SiSe2 [P21/c]
functional: r²SCAN+D4
rigidity modulus: 9 GPa
Young's modulus of elasticity: 22 GPa

PbGe3Se4 [Pm], V_Ge^0
functional: r²SCAN+rVV10
vacancy-induced Δμ_tot: 0.00 μ_B

Fe7GaAl4 [P-3m1]
functional: r2SCAN meta-GGA
ρ: 6.27 g cm⁻³
E_hull (compound itself excluded from the hull): 48 meV/atom
crystal binding energy relative to isolated atoms: 4.33 eV atom⁻¹
electronic DOS g(E_F): 0.66 per eV per atom

ThGeO4 [I41/a], (103) surface
functional: r2SCAN meta-GGA
surface formation energy: 1.2 J/m^2

GaFe5 [Cmmm], Ga_i
functional: r2SCAN meta-GGA
remark: with the framework broken
Ga–host binding energy for a single guest atom: -3.57 eV

Cu3Cd2O5 [Cmmm], (111) surface
functional: r2SCAN meta-GGA
remark: may be polar
surface formation energy: 0.9 J/m^2

GeIr2O6 [C2/m]
functional: r²SCAN+rVV10
formation energy per atom: -1.1 eV atom⁻¹

YCrO4 [I41/a]
functional: r2SCAN meta-GGA
remark: the magnetic order is undecided
magnetic moment per atom: 0.2 μB/atom

Ag3SbTe4 [I-42m]
functional: r²SCAN+rVV10
cell volume per atom: 33 A^3/atom

GaZnAgS3 (100) surface [C2221]
functional: r2SCAN meta-GGA
surface formation energy: 0.6 J/m^2

Ca3Mg9Al8Si12O48 [C2], (100) surface
functional: r2SCAN meta-GGA
remark: perhaps lowered by a distortion
surface formation energy: 2.0 J/m^2

Mg5Sc7 (20-1) surface [Cm]
functional: r2SCAN meta-GGA
remark: on the Mg side of (20−1), next to Sc
ΔE‡_diss(H2*, r²SCAN): 0.01 eV
final-state energy for H2 dissociation onto adjacent sites (r2SCAN): -2.11 eV
transition-state (TS) energy for H2 splitting at the r2SCAN level: -0.22 eV

BeHg3S4 [I-42m], V_Hg^0, at the Hg-rich extreme
functional: r2SCAN meta-GGA
defect formation energy: 2.2 eV

NbSe3 [P21/m]
functional: r²SCAN+D4
bulk modulus B_0: 41 GPa

ZnCu2SiTe2Se2 [C2], carriers: holes
functional: HSE06 with spin-orbit coupling where it matters, at 300 K
HSE06 density-of-states hole mass m_dh: 0.42 m₀

Ta8Pd40Au16C [P4mm], no spin
functional: r2SCAN meta-GGA
cell volume per atom: 16 A^3/atom

AgPd2Se3 [P-3m1]
functional: r²SCAN+rVV10
ρ: 7.70 g cm⁻³
E_hull (compound itself excluded from the hull): 5 meV/atom
crystal binding energy relative to isolated atoms: 3.67 eV atom⁻¹
electronic DOS g(E_F): 0.07 per eV per atom

Tl2Te5O13 [P-1]
functional: r²SCAN+rVV10
computed band gap E_g: 2.3 eV

NaRbTe5 [Cm]
functional: r²SCAN+rVV10, with faces that a learned potential relaxed and DFT didn't
5 nm particle formation energy from slabs optimized with a machine learning potential rather than DFT: -0.453 eV atom⁻¹

InAuSe2 [Fdd2]
functional: r²SCAN+rVV10
magnetic moment per atom: 0.0 μB/atom

RbCuZrSe3 [Cmcm]
functional: r²SCAN+rVV10
remark: another defect is cheaper
lowest antisite pair formation energy: 2.17 eV

SnPO3F [P21/c], scheme: MBD-FI, parts: layers
functional: HSE06+TS (on r²SCAN+rVV10's structures)
exfoliation energy per unit area (HSE06+TS-vdW): 17.7 meV/Å²

Al8C32AsN15H32Br24 [P1]
functional: r²SCAN+D4
cell volume per atom: 16 A^3/atom

Ti2ZnCaO6 [R3]
functional: G0W0 with spin-orbit coupling
computed band gap E_g: 5.5 eV